According to HSE, amorphous InAlZnO with metal composition In:Al:Zn = 1:1:1 in atomic ratio (remark: a learned potential made the glass; not checked against measurements) has an In contribution to the VBM of 2 %, an Al contribution to the VBM of 1 %, a Zn contribution to the VBM of 10 % and an O contribution to the VBM of 87 %.

At the HSE level, amorphous InGaSnO with metal composition In:Ga:Sn = 1:1:1 in atomic ratio (remark: a learned potential made the glass; not checked against measurements) shows an In contribution to the VBM of 2 %, a Ga contribution to the VBM of 1 %, a Sn contribution to the VBM of 1 % and an O contribution to the VBM of 95 %.

At the HSE level, amorphous In-Si oxide (In:Si = 14:1) (remark: a learned potential made the glass; not checked against measurements) shows an In contribution to the VBM of 5 %, a Si contribution to the VBM of 0 % and an O contribution to the VBM of 95 %.

At the HSE level, amorphous InGaZnO4 (remark: a learned potential made the glass) shows an In contribution to the VBM of 2 %, a Ga contribution to the VBM of 1 %, a Zn contribution to the VBM of 12 % and an O contribution to the VBM of 84 %.